When TiNb2C3 (P-3m1) is calculated with r2SCAN, the net magnetic moment is 0.00 μB/atom. We ran PBE on ZnMnO3 (No. 62) and found that its net magnetic moment is 0.00 μB/atom. When silane (No. 15) is calculated with r²SCAN+D3, the net magnetic moment is 0.00 μB/atom. We ran r²SCAN+U+rVV10 on NaAg4Mn2Cl12 (No. 2) and found that its net magnetic moment is 0.05 μB/atom. We ran r2SCAN on Ta10Ir3Si3N2 (No. 189) and found that its net magnetic moment is 0.00 μB/atom. When YRu3Si2 (P6/mmm) is calculated with r2SCAN (remark: the magnetic order is undecided), the net magnetic moment is 0.16 μB/atom. When LuF3 (Pnma) is calculated with r²SCAN+D4, the net magnetic moment is 0.00 μB/atom. When RbCuSe (No. 194) is calculated with PBE, the net magnetic moment is 0.00 μB/atom. When HfSiS3 (No. 11) is calculated with r²SCAN+rVV10, the net magnetic moment is 0.00 μB/atom. When CuAlS2 (P-4m2) is calculated with r2SCAN, the net magnetic moment is 0.00 μB/atom. When CeFeO3 (Pnma) is calculated with r2SCAN, the net magnetic moment is 0.00 μB/atom. When protactinium pentafluoride (No. 87) is calculated with r²SCAN+rVV10, the net magnetic moment is 0.00 μB/atom. We ran r2SCAN on KSb5O12 (No. 8) and found that its net magnetic moment is 0.00 μB/atom. We ran r2SCAN on CaYF5 (No. 123) and found that its net magnetic moment is 0.00 μB/atom. We ran r2SCAN on Co2RhSn (No. 216) and found that its net magnetic moment is 0.88 μB/atom. When Cs2SrCeCl6 (No. 166) is calculated with r2SCAN, the net magnetic moment is 0.19 μB/atom.